First-principles data

| crystal | case | functional | result |
|---|---|---|---|
| gaseous AlF(OH)2⁺ | doublet, cation of: fluorodihydroxoaluminium | ωB97X-D3(BJ) | Al–F separation 1.603 Å; r(Al-O) (center to ligand) 1.722 Å; angle F-Al-O 138 deg; O–Al–O interatomic angle 84 deg |
| AlHF₂···AlH₂F product complex formed by gas-phase ligand exchange between AlF₃ and AlH₃ | multiplicity: singlet | ωB97X-D3(BJ) | Al–F separation for the bond that undergoes scission in the reaction 1.81 Å; MBO of the Al–F bond that breaks in the reaction 0.61; Al–H separation for the bond that undergoes scission in the reaction 3.84 Å; MBO of the Al–H bond that breaks in the reaction 0.00; Al–H distance (bond formed in the reaction) 1.56 Å; aluminum-hydrogen bond order from Mayer analysis for the bond that the reaction forms 0.97 |
| an intermediate of the gas-phase ligand exchange ZrF4 + Al(C2H5)3 → Zr(C2H5)F3 + Al(C2H5)2F | singlet, with both the old and the new bonds | ωB97X-D3(BJ) | Al–F distance (bond formed in the reaction) 1.80 Å; aluminum-fluorine bond order from Mayer analysis for the bond that the reaction forms 0.67 |
| intermediate of the gas-phase ligand exchange TiF4 + Al(N(CH3)2)3 → Ti(N(CH3)2)F3 + Al(N(CH3)2)2F | total spin 0, having both the existing and the new bonds | ωB97X-D3(BJ) | Al–F distance (bond formed in the reaction) 1.78 Å; aluminum-fluorine bond order from Mayer analysis for the bond that the reaction forms 0.72 |
| an intermediate of the gas-phase ligand exchange TaF5 + Al(CH3)3 → Ta(CH3)F4 + Al(CH3)2F | singlet, with both the old and the new bonds | ωB97X-D3(BJ) | Al–F distance (bond formed in the reaction) 1.82 Å; aluminum-fluorine bond order from Mayer analysis for the bond that the reaction forms 0.56 |
| intermediate in the gas-phase exchange of ligands between MoF₅ and Al(CH₃)₃ to give Mo(CH₃)F₄ and Al(CH₃)₂F | doublet, with both the old and the new bonds, off the path | ωB97X-D3(BJ) | Al–F distance (bond formed in the reaction) 1.73 Å; aluminum-fluorine bond order from Mayer analysis for the bond that the reaction forms 0.72 |
| transition state for gas-phase ligand exchange between WF₆ and AlI₃ to give WF₅I and AlFI₂ | singlet PES | ωB97X-V | Al···F separation in the nascent bond 1.68 Å; Mayer bond order (MBO) of the Al–F bond being formed 0.94 |
| transition state for gas-phase ligand exchange between AlF₃ and SiH₂I₂ to give AlF₂I and SiH₂FI | singlet PES | ωB97X-D3(BJ) | Al-F distance (breaking bond) 1.80 Å; breaking-bond Al-F MBO 0.62; Si-I distance (breaking bond) 2.79 Å; breaking-bond Si-I MBO 0.61; Al···I separation in the nascent bond 2.53 Å; Mayer bond order (MBO) of the Al–I bond being formed 0.80 |
| intermediate in the gas-phase exchange of ligands between NbF₅ and AlCl₃ to give NbClF₄ and AlCl₂F | total spin 0, having both the existing and the new bonds | ωB97X-D3(BJ) | Al–F distance (bond formed in the reaction) 1.78 Å; aluminum-fluorine bond order from Mayer analysis for the bond that the reaction forms 0.64 |
| ZrClF₃···AlCl₂F product complex formed by gas-phase ligand exchange between ZrF₄ and AlCl₃ | multiplicity: singlet | ωB97X-D3(BJ) | Al–F distance (bond formed in the reaction) 1.78 Å; aluminum-fluorine bond order from Mayer analysis for the bond that the reaction forms 0.68 |
| MoO₂ClF···Al(CH₃)₂F product complex formed by gas-phase ligand exchange between MoO₂F₂ and Al(CH₃)₂Cl | multiplicity: singlet | ωB97X-D3(BJ) | Al–F distance (bond formed in the reaction) 1.78 Å; aluminum-fluorine bond order from Mayer analysis for the bond that the reaction forms 0.66 |
| intermediate in the gas-phase exchange of ligands between WOF₄ and AlH(CH₃)₂ to give WH(O)F₃ and Al(CH₃)₂F | total spin 0, having both the existing and the new bonds | ωB97X-V | Al–F distance (bond formed in the reaction) 1.77 Å; aluminum-fluorine bond order from Mayer analysis for the bond that the reaction forms 0.69 |
| intermediate in the gas-phase exchange of ligands between AlF₃ and AlH₃ to give AlHF₂ and AlH₂F | total spin 0, having both the existing and the new bonds | ωB97X-D3(BJ) | Al–F separation for the bond that undergoes scission in the reaction 1.79 Å; MBO of the Al–F bond that breaks in the reaction 0.62; Al–H separation for the bond that undergoes scission in the reaction 1.77 Å; MBO of the Al–H bond that breaks in the reaction 0.44; Al–H distance (bond formed in the reaction) 1.69 Å; aluminum-hydrogen bond order from Mayer analysis for the bond that the reaction forms 0.52 |
| PtF₆ + AlH₃ → PtHF₅ + AlH₂F (gas-phase ligand exchange) | - | ωB97X-D3(BJ) | length of the new aluminum–fluorine bond in the second reaction product 1.66 Å; MBO of the newly formed Al–F bond in product 2 1.08; Hirshfeld partial charge q(Al) in the second product 0.61 e |
| RuOF₄ + Al(CH₃)₃ → RuO(CH₃)F₃ + Al(CH₃)₂F (gas-phase ligand exchange) | - | ωB97X-D3(BJ) | length of the new aluminum–fluorine bond in the second reaction product 1.67 Å; MBO of the newly formed Al–F bond in product 2 1.06; Hirshfeld partial charge q(Al) in the second product 0.65 e |
| gaseous AlF3(CO) | name: carbonyltrifluoroaluminium | ωB97X-D3(BJ) | r(Al-F) (center to ligand) 1.650 Å; Al–C separation 2.213 Å; θ_min(C–Al–F) 96 deg; largest C–Al–F bond angle 97 deg; F–Al–F interatomic angle 119 deg |
| HfF₃I···AlFI₂ product complex formed by gas-phase ligand exchange between HfF₄ and AlI₃ | multiplicity: singlet | ωB97X-D3(BJ) | Al–F distance (bond formed in the reaction) 1.79 Å; aluminum-fluorine bond order from Mayer analysis for the bond that the reaction forms 0.65 |
| the reactant complex of the gas-phase ligand exchange MoO2F2 + AlCl3 → MoO2ClF + AlCl2F | singlet | ωB97X-D3(BJ) | Al–F distance (bond formed in the reaction) 4.18 Å; aluminum-fluorine bond order from Mayer analysis for the bond that the reaction forms 0.00 |
| intermediate in the gas-phase exchange of ligands between TaF₅ and Al(C₂H₅)₃ to give Ta(C₂H₅)F₄ and Al(C₂H₅)₂F | total spin 0, having both the existing and the new bonds | ωB97X-D3(BJ) | Al–F distance (bond formed in the reaction) 1.82 Å; aluminum-fluorine bond order from Mayer analysis for the bond that the reaction forms 0.56 |
| gaseous AlFI | name: fluoroiodoaluminium | ωB97X-D3(BJ) | Al–F separation 1.655 Å; Al–I separation 2.464 Å; angle F-Al-I 118 deg |
| RhClF₅···Al(CH₃)₂F product complex formed by gas-phase ligand exchange between RhF₆ and Al(CH₃)₂Cl | spin multiplicity 4 | ωB97X-D3(BJ) | Al–F distance (bond formed in the reaction) 1.66 Å; aluminum-fluorine bond order from Mayer analysis for the bond that the reaction forms 1.10 |
| gaseous AlF2Cl | name: chlorodifluoroaluminium | ωB97X-D3(BJ) | r(Al-F) (center to ligand) 1.637 Å; Al–Cl separation 2.061 Å; angle Cl-Al-F 120 deg; F–Al–F interatomic angle 119 deg |
| Ir(CH₃)F₅···Al(CH₃)₂F product complex formed by gas-phase ligand exchange between IrF₆ and Al(CH₃)₃ | spin multiplicity 4 | ωB97X-D3(BJ) | Al–F distance (bond formed in the reaction) 1.66 Å; aluminum-fluorine bond order from Mayer analysis for the bond that the reaction forms 1.09 |
| transition state for gas-phase ligand exchange between SiF₄ and AlH(CH₃)₂ to give SiHF₃ and Al(CH₃)₂F | reaction step 1 of 2 on the singlet potential energy surface | ωB97X-D3(BJ) | Al–F distance (bond formed in the reaction) 2.18 Å; aluminum-fluorine bond order from Mayer analysis for the bond that the reaction forms 0.19 |